First-principles data

exchange reaction Nb(CH3)3Cl2(g) + Si2H6(g) → NbH(CH3)2Cl2(g) + CH3SiH2SiH3(g)
functional: r2SCAN-D4//ωB97X-D3(BJ)
remark: not checked against measurements
298 K activation enthalpy for the singlet channel measured from the separated-reactant asymptote: 106.6 kJ mol⁻¹

amorphous In-Zn-O with In:Zn = 1:2, O atom (bonded to 2 In and 2 Zn at 1.98 to 2.09 Å), quenched, defect-free, sample ID 2
functional: HSE06 on r2SCAN geometries
remark: such values missed their lab check; a learned potential made the glass
¹⁷O quadrupole coupling constant (C_Q): 2.15 MHz

Ge_3≡Ge• + H near the HfO2/Ge(001) interface, d = 0.4 Å into Ge, interface 1: upper Ge(001)/HfO2
functional: HISS
remark: one site in one model; a lower structure may be missing; not checked against measurements
energy of passivation with H2 molecules as the source or sink of atoms (E_F midway between the Ge VBM and CBM, negative if exothermic): -0.51 eV

5-fold site of α-AlF3(01-12), reaction AlI* + F* + SiI4(g) → AlI2* + SiFI3(g) at a top Al atom (originally bonded to 5 F), surface unit cell of 1.92 nm²
functional: RPBE//r2SCAN+rVV10
remark: not checked against measurements; a state may be metastable
energy change on ligand uptake: 0.98 eV

amorphous TiO2 surface with an OH density of 4.1 nm⁻², tetrakis(dimethylamido)titanium adsorbed, cell footprint 1.46 nm², gas pressure set to 10 Pa
functional: transition-state theory on rev-vdW-DF2//r2SCAN+rVV10
remark: not checked against measurements; one patch of a glass that a learned potential made
log10 of the fractional coverage of physisorbed or chemisorbed intact molecules in equilibrium with the gas at 250 °C, not counting reactions: -7.7

C15 Cu2Mg
functional: RPBE
remark: not checked against measurements
electron-phonon coupling constant λ: 0.226
transport electron-phonon coupling constant λ_tr: 0.213
logarithmically averaged phonon energy ħω_log: 16.2 meV

amorphous 10:1:1 indium-gallium-zinc oxide, Ga atom (bonded to 4 O at 1.82 to 1.89 Å), quenched, defect-free, sample ID 1
functional: HSE06 on r2SCAN geometries
remark: such values missed their lab check; a learned potential made the glass
⁷¹Ga C_Q: -21.7 MHz

Al(acac)(CH3)2 adsorbate on the (0001) facet of ruthenium, acac: acetylacetonate
functional: r2SCAN+rVV10//rev-vdW-DF2
remark: the same calculation in rev-vdW-DF2 missed its lab check on binding energies; a pose with a barely broken bond is lower; some starts fell apart, so it may be short-lived
harmonic ΔG_ads at 200 °C, 10 Pa: -1.19 eV
harmonic ΔG_ads at 300 °C, 10 Pa: -0.84 eV
harmonic ΔG_ads at 400 °C, 10 Pa: -0.49 eV